Crystal  Symmetry  System  Theory  E$_{ads}$(F) from r2SCAN [eV]
Zr$_{11}$ScN$_{16}$  Cm  (20$\bar{3}$) facet, slab: large  r2SCAN  0.07
Ti$_{2}$HfPdS$_{6}$  R$\bar{3}$  (0001) facet  r2SCAN  0.84